| compound | system | method | remark | result |
|---|---|---|---|---|
| amorphous phase of In-Ga-Zn-O with 2:3:1 cation stoichiometry | hydroxyl's O at interstitial H (charge -1; with two electrons trapped on metals) | r2SCAN | such values missed their lab check; a learned potential made the glass; some sites may ionize in a larger cell; some sites aren't minima in HSE06; some sites include a lasting rearrangement of the glass; most sites are probably less stable than at charge +1 | site-averaged magnitude of C_Q for ¹⁷O (34 sites) 5.53 MHz; lowest absolute value of C_Q(¹⁷O) across 34 sites 3.54 MHz; ¹⁷O NMR quadrupolar coupling magnitude abs(C_Q), highest of 34 sites 8.14 MHz; ¹⁷O C_Q magnitude std. dev. (1σ, 34 sites) 0.93 MHz; average of abs(C_Q) for oxygen-17 over the 3 sites where it is bound to 2 Ga 6.20 MHz; 6-site mean of the magnitude of C_Q = eQV_zz/h for O-17 bound to 2 In and 1 Ga 5.41 MHz |
| α-cristobalite SiO2(101) with 4.9 single silanols per nm² | band of the Si-O stretch of OH bonded to Si (mixed with the motion of the slab's own bonds; bend of OH bonded to Si; the higher in wavenumber of 2 such; 6 modes per cell) at the reacting site before the step O-MoOCl3* + NH3 → O-MoOCl2(NH2)* + HCl (earlier: MoOCl4 binds at O-H and loses Cl as HCl), 1.6 nm² cell | rev-vdW-DF2 | - | average length of the stretching bonds 1.635 Å |
| bixbyite yttrium sesquioxide | O(i)–O(i), charge -1, spin 1/2, about C1 symmetry, nucleus: Y with 7 O at 2.26 to 2.36 Å, 2.26 Å from the atom with the most spin | r²SCAN on HSE06 geometries | this charge is never the stable one; the isotropic part lacks core polarization | ⁸⁹Y isotropic hyperfine coupling constant 7.43 MHz; axial component b of the ⁸⁹Y hyperfine tensor (where A∥ = a + 2b) -0.54 MHz |
| 4H-carborundum | Hg(Si) defect, 4H polytype, charge -1, spin 1/2, on the hexagonal site of Si, about C1 symmetry, nucleus: Si with 4 C at 1.85 to 1.90 Å, 5.01 Å from the atom with the most spin | PBEsol on HSE06 geometries | rough, as it's sensitive to the k-mesh; the isotropic part lacks core polarization | isotropic hyperfine constant a(²⁹Si) 10.1 MHz; ²⁹Si anisotropic hyperfine parameter b (with A∥ = a + 2b) -1.51 MHz |
| ferroelectric orthorhombic (Pca2_1) Hf0.5Zr0.5O2(111) sandwiched between short-circuited Rh(111) electrodes | 6 cation planes thick, ordered alloy, fcc Rh strained to fit the film, abrupt single-domain model, polarization counted from cubic fluorite, with 1/2 O removed and 1/2 N added for each outermost cation at its top interface, polarized toward the top interface | TASK on r²SCAN+rVV10 geometries | the same calculation in HSE06 missed its lab check | conduction-band offset from the electrode Fermi level (P away from the interface) 2.38 eV; electron barrier Φ_e at the interface with positive bound polarization charge 2.06 eV; p-type Schottky barrier with polarisation pointing away from the interface 2.95 eV; p-type Schottky barrier with polarisation pointing towards the interface 3.26 eV |
| gaseous Co(MeCp)(CO) | name: carbonyl(methylcyclopentadienyl)cobalt | G0W0@ωB97X-D3(BJ)//ωB97X-D3(BJ) | not checked against measurements | ionization energy of occupied level 7, counted from the highest, degenerate levels grouped 8.8 eV; ionization energy of occupied level 8, counted from the highest, degenerate levels grouped 9.1 eV; ionization energy of occupied level 9, counted from the highest, degenerate levels grouped 9.5 eV; ionization energy of occupied level 10, counted from the highest, degenerate levels grouped 10.1 eV; ionization energy of occupied level 11, counted from the highest, degenerate levels grouped 10.5 eV; ionization energy of occupied level 12, counted from the highest, degenerate levels grouped 12.4 eV |
| monolayer of MoS2, then modified (S replaced by 2 O: 2.9 per nm²) | recoil ejection of O from the surface, single recoil event of 7.327 eV, outermost O knocked outward at 0° to the surface normal, 1 O-Mo bond to the substrate, 1.40 nm² supercell at 0 K | r²SCAN molecular dynamics | - | normal kinetic energy of the O atom at 6.16 fs 4.66 eV; normal kinetic energy of the O atom at 14.32 fs 2.47 eV; normal kinetic energy of the O atom at 25.3 fs 1.28 eV; normal kinetic energy of the O atom at 39.79 fs 0.69 eV; normal kinetic energy of the O atom at 60.45 fs 0.40 eV |
| free-standing (001) slab of polar orthorhombic (Pca21) Hf0.5Zr0.5O2 with 3 cation layers | P_s along c, interleaved Hf and Zr atomic layers, each surface carrying 2 H2O and the positive one donating 1 H⁺ to the negative one, counts per 26 Å² cell | HSE06 on r²SCAN+rVV10 geometries | not checked against measurements; the bare film is only metastable; sensitive to the arrangement of H | ionisation energy change ΔIE from the bare film (bulk band-edge reference, two-face average) -1.62 eV |